First-principles data

According to GGA-PBEsol, LaIn6 in P4/nbm, #125 has a lattice parameter along the a axis of 6.579 Å, a unit-cell parameter c of 8.544 Å, a calculated density of 7.433 g/cc, a ⟨dNN⟩ of 2.925 Å, a shortest In–neighbor distance in the first coordination shell of 2.737 Å and a maximum distance from In to its first-shell neighbors of 3.441 Å. At the AM05+U level, GdYN2 in P-6m2 (at 10 GPa) shows a largest single-site spin moment (m_max) of 6.872 μB. At the GGA-PBE level, Pb2CGe in P-4m2 shows a calculated density of 8.021 g/cc, a ⟨dNN⟩ of 2.489 Å, a lattice parameter along the a axis of 4.059 Å and an average Pb-site bond length (2 nearest neighbors) of 2.403 Å. At the PET-OMAD-S (machine-learned potential) level, In3Al2P2Sb3 in Imm2, #44 shows a Debye temperature derived from elastic moduli of 237.0 K.